Calculated properties

| formula | system | method | remark | greatest distance of any Nd atom from its ideal site [Å] | greatest distance of any O atom from its ideal site [Å] |
|---|---|---|---|---|---|
| Nd-doped anatase TiO2 with 2 Nd substituting for Ti and 1 oxygen vacancy per 16 formula units | most stable configuration found, fully relaxed cell, P1 symmetry | r2SCAN+rVV10 | not checked against measurements; the anatase cell is partly reconstructed; functionals give different space groups | 1.59 | 1.17 |